Crystal & Case & Method & Remark & Ez in the film (+z along the out-of-plane polarization) [MV/cm] \\
\hline
short-circuited Ru(0001)/ZrO₂(111)/Ru(0001) capacitor with a polar Pca2_1 film & hcp ruthenium constrained to the film's in-plane cell, film 10 cationic layers thick, one domain, sharp interfaces, polarization defined against the cubic fluorite parent & r2SCAN+rVV10 & not checked against measurements & 0.9 \\
shorted parallel-plate capacitor made of (0001)-oriented WZ Al₀.₆₇Sc₀.₃₃N and (111)-oriented, titanium-terminated TiN electrodes & 8 cation planes thick, ordered alloy with zigzag chains of the rarer cation, rock-salt TiN strained to fit the film, abrupt single-domain model, with Hf in place of all the outermost cations at its top interface, polarized toward the top interface & RPBE on r2SCAN+rVV10 geometries & not checked against measurements; the electrode is strained by up to 5.6% & 2.0 \\